First-principles data

crystal; symmetry; functional; density [g/cm³]; mean distance to the nearest neighbour [Å]; lattice constant a [Å]; lattice constant c [Å]; mean distance from Zn to its 6 nearest neighbours [Å]
FrZnI3; P63/mmc; DFT-HSE06; 5.261; 3.125; 8.351; 6.995; 2.862